Simulation summary

Calculations on Ga-substituted SiGe (F-43m, 3.12% Ga occupancy on the Si site, 7.3×10²⁰ cm⁻³) (ordered alloy, periodically repeated neutral dopants, lattice constants fixed at the undoped r2SCAN values, no SOC) with LAK on r2SCAN geometries (remark: the same calculation in HSE06 missed its lab check) yield an optical m* for p-type carriers of 0.335 m₀ and an unscreened Drude plasma energy of 1.74 eV. Calculations on Si3Ge (P-4m2) with Ga on 12.5% of the Ge sites (1.5×10²¹ cm⁻³) (ordered alloy, periodic array of neutral dopants, at the undoped r2SCAN lattice, no spin-orbit coupling) with LAK on r2SCAN geometries (remark: the same calculation in HSE06 missed its lab check) yield an optical m* for p-type carriers of 0.389 m₀ and an unscreened Drude plasma energy of 2.31 eV. Calculations on 2H-WSe2 (P63/mmc) with As on 2.08% of the Se sites (6.7×10²⁰ cm⁻³) (bulk layered crystal, periodic array of neutral dopants, at the undoped r2SCAN+rVV10 lattice, no spin-orbit coupling) with TASK on r2SCAN+rVV10 geometries (remark: the same calculation in HSE06 missed its lab check; the sampled k-points may miss some valleys) yield an optical m* for p-type carriers of 0.843 m₀ and an unscreened Drude plasma energy of 1.05 eV. With TASK on r2SCAN geometries, we obtain for heavily In-doped Si3Ge (P-4m2) with 1.56% substitution on the Ge sublattice (1.9×10²⁰ cm⁻³) (ordered alloy, periodically repeated neutral dopants, lattice constants fixed at the undoped r2SCAN values, no SOC) (remark: the same calculation in HSE06 missed its lab check; the mass is rough, as the band is strongly mixed) an optical m* for p-type carriers of 0.305 m₀ and an unscreened Drude plasma energy of 0.923 eV. With LAK on r2SCAN geometries, we obtain for heavily Ga-doped Si3Ge (P-4m2) with 1.04% substitution on the Si sublattice (3.8×10²⁰ cm⁻³) (ordered alloy, periodic array of neutral dopants, site beside 2 Si and 2 Ge, at the undoped r2SCAN lattice, site symmetry mm2, no spin-orbit coupling) (remark: the same calculation in HSE06 missed its lab check; another form is close in energy, and other methods may prefer it) an optical m* for p-type carriers of 0.352 m₀ and an unscreened Drude plasma energy of 1.21 eV. With r²SCAN, we obtain for SiGe (F-43m) with In on 0.926% of the Ge sites (2.2×10²⁰ cm⁻³) (ordered alloy, periodic array of neutral dopants, at the undoped r2SCAN lattice, no spin-orbit coupling) (remark: the same calculation in HSE06 missed its lab check) an optical m* for p-type carriers of 0.300 m₀ and an unscreened Drude plasma energy of 0.999 eV. With HSE06 on r2SCAN geometries, we obtain for Si3Ge (P-4m2) with Al on 2.08% of the Si sites (7.5×10²⁰ cm⁻³) (ordered alloy, periodic array of neutral dopants, site beside 2 Si and 2 Ge, at the undoped r2SCAN lattice, site symmetry mm2, no spin-orbit coupling) (remark: this method missed its lab check; another form is close in energy, and other methods may prefer it) an optical m* for p-type carriers of 0.350 m₀ and an unscreened Drude plasma energy of 1.72 eV. With HSE06 on r2SCAN geometries, we obtain for Si3Ge (P-4m2) with Ga on 6.25% of the Ge sites (7.5×10²⁰ cm⁻³) (ordered alloy, periodic array of neutral dopants, at the undoped r2SCAN lattice, no spin-orbit coupling) (remark: this method missed its lab check) an optical m* for p-type carriers of 0.343 m₀ and an unscreened Drude plasma energy of 1.74 eV. With r2SCAN on r2SCAN+rVV10 geometries, we obtain for As-doped 2H-MoTe2 (P63/mmc) with 2.08% of Te sites substituted (5.4×10²⁰ cm⁻³) (bulk layered compound, periodic impurities in the neutral charge state, lattice vectors from r2SCAN+rVV10 before doping, SOC off) (remark: the same calculation in HSE06 missed its lab check; the mass is rough, as the band is strongly mixed; the sampled k-points may miss some valleys) an optical m* for p-type carriers of 1.03 m₀ and an unscreened Drude plasma energy of 0.849 eV. With TASK on r2SCAN+rVV10 geometries, we obtain for 2H-MoSe2 (P63/mmc) with P on 2.08% of the Se sites (6.7×10²⁰ cm⁻³) (bulk layered crystal, periodic array of neutral dopants, at the undoped r2SCAN+rVV10 lattice, no spin-orbit coupling) (remark: the same calculation in HSE06 missed its lab check; the mass is rough, as the band is strongly mixed; the sampled k-points may miss some valleys) an optical m* for p-type carriers of 0.993 m₀ and an unscreened Drude plasma energy of 0.967 eV. Calculations on V-doped 2H-WS2 (P63/mmc) with 4.17% of W sites substituted (7.7×10²⁰ cm⁻³) (bulk layered compound, periodic impurities in the neutral charge state, lattice vectors from r2SCAN+rVV10 before doping, SOC off) with r2SCAN on r2SCAN+rVV10 geometries (remark: the same calculation in HSE06 missed its lab check) yield an optical m* for p-type carriers of 0.822 m₀ and an unscreened Drude plasma energy of 1.13 eV. With r2SCAN on r2SCAN+rVV10 geometries, we obtain for Ta-doped 2H-WSe2 (P63/mmc) with 2% of W sites substituted (3.2×10²⁰ cm⁻³) (bulk layered compound, periodic impurities in the neutral charge state, lattice vectors from r2SCAN+rVV10 before doping, SOC off) (remark: the same calculation in HSE06 missed its lab check; the sampled k-points may miss some valleys) an optical m* for p-type carriers of 0.890 m₀ and an unscreened Drude plasma energy of 0.707 eV. With LAK on r2SCAN geometries, we obtain for 4H-SiC (P63mc) with B on 1.56% of the Si sites (7.6×10²⁰ cm⁻³) (periodic array of neutral dopants, site beside 4 C (hexagonal), at the undoped r2SCAN lattice, site symmetry 3m, no spin-orbit coupling) (remark: the same calculation in HSE06 missed its lab check; another form is close in energy, and other methods may prefer it) an optical m* for p-type carriers of 1.09 m₀ and an unscreened Drude plasma energy of 0.977 eV. Calculations on InP (F-43m) with Ge on 6.25% of the P sites (1.2×10²¹ cm⁻³) (periodic array of neutral dopants, at the undoped r2SCAN+rVV10 lattice, no spin-orbit coupling) with HSE06 on r2SCAN geometries (remark: this method missed its lab check; the mass is rough, as the band is strongly mixed) yield an optical m* for p-type carriers of 0.498 m₀ and an unscreened Drude plasma energy of 1.84 eV. With HSE06 on r2SCAN geometries, we obtain for B-substituted SiGe (F-43m, Ge-site dopant fraction 6.25%, dopant concentration 1.5×10²¹ cm⁻³) (ordered alloy, periodically repeated neutral dopants, lattice constants fixed at the undoped r2SCAN values, no SOC) (remark: this method missed its lab check) an optical m* for p-type carriers of 0.352 m₀ and an unscreened Drude plasma energy of 2.40 eV. With r²SCAN, we obtain for In-doped Si (Fd-3m, 3.12 at.% substitutional In, 1.5×10²¹ cm⁻³) (non-SOC calculation, ordered array of neutral impurities, host at its undoped r2SCAN lattice constants) (remark: the same calculation in HSE06 missed its lab check; the mass is rough, as the band is strongly mixed) an optical m* for p-type carriers of 0.399 m₀ and an unscreened Drude plasma energy of 2.31 eV. With LAK on r2SCAN geometries, we obtain for aluminum-doped 4H-SiC (P6_3mc) containing 1.0×10²¹ cm⁻³ of substitutional Al_Si (2.08% of that sublattice) (neutral dopant in a periodic supercell, hexagonal site with 4 C neighbors, undoped r2SCAN lattice parameters, 3m site symmetry, without SOC) (remark: the same calculation in HSE06 missed its lab check; another form is close in energy, and other methods may prefer it) an optical m* for p-type carriers of 1.16 m₀ and an unscreened Drude plasma energy of 1.09 eV. With LAK on r2SCAN geometries, we obtain for silicon (space group Fd-3m) substitutionally doped with thallium to 7.7×10²⁰ atoms/cm³ (1.56 atomic percent) (non-SOC calculation, ordered array of neutral impurities, host at its undoped r2SCAN lattice constants) (remark: the same calculation in HSE06 missed its lab check; the mass is rough, as the band is strongly mixed) an optical m* for p-type carriers of 0.402 m₀ and an unscreened Drude plasma energy of 1.63 eV. With r²SCAN, we obtain for Al-doped 3C-SiC (F-43m) with 3.7% of the Si sites substituted (1.8×10²¹ cm⁻³) (non-SOC calculation, ordered array of neutral impurities, host at its undoped r2SCAN lattice constants) (remark: the same calculation in HSE06 missed its lab check) an optical m* for p-type carriers of 0.789 m₀ and an unscreened Drude plasma energy of 1.77 eV. With r²SCAN, we obtain for Si (Fd-3m) with Al on 3.12% of the Si sites (1.5×10²¹ cm⁻³) (periodic array of neutral dopants, at the undoped r2SCAN lattice, no spin-orbit coupling) (remark: the same calculation in HSE06 missed its lab check) an optical m* for p-type carriers of 0.401 m₀ and an unscreened Drude plasma energy of 2.31 eV. With LAK on r2SCAN geometries, we obtain for Ga-doped 3C-SiC (F-43m) with 6.25% of the Si sites substituted (3.0×10²¹ cm⁻³) (non-SOC calculation, ordered array of neutral impurities, host at its undoped r2SCAN lattice constants) (remark: the same calculation in HSE06 missed its lab check; the mass is rough, as the band is strongly mixed) an optical m* for p-type carriers of 0.769 m₀ and an unscreened Drude plasma energy of 2.33 eV. With TASK on r2SCAN+rVV10 geometries, we obtain for As-doped 2H-MoSe2 (P63/mmc) with 2.08% of Se sites substituted (6.7×10²⁰ cm⁻³) (bulk layered compound, periodic impurities in the neutral charge state, lattice vectors from r2SCAN+rVV10 before doping, SOC off) (remark: the same calculation in HSE06 missed its lab check; the sampled k-points may miss some valleys) an optical m* for p-type carriers of 0.987 m₀ and an unscreened Drude plasma energy of 0.969 eV. With r²SCAN, we obtain for silicon (space group Fd-3m) substitutionally doped with aluminum to 3.9×10²⁰ atoms/cm³ (0.781 atomic percent) (non-SOC calculation, ordered array of neutral impurities, host at its undoped r2SCAN lattice constants) (remark: the same calculation in HSE06 missed its lab check) an optical m* for p-type carriers of 0.360 m₀ and an unscreened Drude plasma energy of 1.22 eV. Calculations on 3C-SiC (F-43m) with B on 6.25% of the Si sites (3.0×10²¹ cm⁻³) (periodic array of neutral dopants, at the undoped r2SCAN lattice, no spin-orbit coupling) with r²SCAN (remark: the same calculation in HSE06 missed its lab check) yield an optical m* for p-type carriers of 0.722 m₀ and an unscreened Drude plasma energy of 2.40 eV. With r2SCAN on r2SCAN+rVV10 geometries, we obtain for As-doped 2H-WS2 (P63/mmc) with 1.56% of S sites substituted (5.7×10²⁰ cm⁻³) (bulk layered compound, periodic impurities in the neutral charge state, lattice vectors from r2SCAN+rVV10 before doping, SOC off) (remark: the same calculation in HSE06 missed its lab check) an optical m* for p-type carriers of 0.800 m₀ and an unscreened Drude plasma energy of 0.995 eV. With TASK on r2SCAN+rVV10 geometries, we obtain for the 2H polytype of MoS2 (P63/mmc) with tantalum replacing 12.5% of the molybdenum (2.3×10²¹ dopant atoms per cm³) (bulk layered compound, periodic impurities in the neutral charge state, lattice vectors from r2SCAN+rVV10 before doping, SOC off) (remark: the same calculation in HSE06 missed its lab check; the band is ill-defined at some k-points) an optical m* for p-type carriers of 0.896 m₀ and an unscreened Drude plasma energy of 1.88 eV. With r2SCAN on r2SCAN+rVV10 geometries, we obtain for Nb-doped 2H-MoS2 (P63/mmc) with 4.17% of Mo sites substituted (7.7×10²⁰ cm⁻³) (bulk layered compound, periodic impurities in the neutral charge state, lattice vectors from r2SCAN+rVV10 before doping, SOC off) (remark: the same calculation in HSE06 missed its lab check) an optical m* for p-type carriers of 0.884 m₀ and an unscreened Drude plasma energy of 1.09 eV. With HSE06 on r2SCAN geometries, we obtain for Si-substituted InP (F-43m, P-site dopant fraction 6.25%, dopant concentration 1.2×10²¹ cm⁻³) (neutral dopants in a periodic supercell, lattice constants fixed at the undoped r2SCAN+rVV10 values, without SOC) (remark: this method missed its lab check; the mass is rough, as the band is strongly mixed) an optical m* for p-type carriers of 0.500 m₀ and an unscreened Drude plasma energy of 1.84 eV. Calculations on B-doped 3C-SiC (F-43m) with 3.12% of the C sites substituted (1.5×10²¹ cm⁻³) (non-SOC calculation, ordered array of neutral impurities, host at its undoped r2SCAN lattice constants) with r²SCAN (remark: the same calculation in HSE06 missed its lab check; the mass is rough, as the band is strongly mixed) yield an optical m* for p-type carriers of 0.730 m₀ and an unscreened Drude plasma energy of 1.69 eV. With LAK on r2SCAN+rVV10 geometries, we obtain for P-doped 2H-MoSe2 (P63/mmc) with 1.56% of Se sites substituted (5.0×10²⁰ cm⁻³) (bulk layered compound, periodic impurities in the neutral charge state, lattice vectors from r2SCAN+rVV10 before doping, SOC off) (remark: the same calculation in HSE06 missed its lab check; the mass is rough, as the band is strongly mixed; the sampled k-points may miss some valleys) an optical m* for p-type carriers of 1.15 m₀ and an unscreened Drude plasma energy of 0.776 eV. With LAK on r2SCAN geometries, we obtain for heavily In-doped Si3Ge (P-4m2) with 1.04% substitution on the Si sublattice (3.8×10²⁰ cm⁻³) (ordered alloy, periodic array of neutral dopants, site beside 2 Si and 2 Ge, at the undoped r2SCAN lattice, site symmetry mm2, no spin-orbit coupling) (remark: the same calculation in HSE06 missed its lab check; another form is close in energy, and other methods may prefer it; the mass is rough, as the band is strongly mixed) an optical m* for p-type carriers of 0.385 m₀ and an unscreened Drude plasma energy of 1.16 eV. With TASK on r2SCAN geometries, we obtain for SiGe (F-43m) with Al on 6.25% of the Ge sites (1.5×10²¹ cm⁻³) (ordered alloy, periodic array of neutral dopants, at the undoped r2SCAN lattice, no spin-orbit coupling) (remark: the same calculation in HSE06 missed its lab check) an optical m* for p-type carriers of 0.328 m₀ and an unscreened Drude plasma energy of 2.48 eV.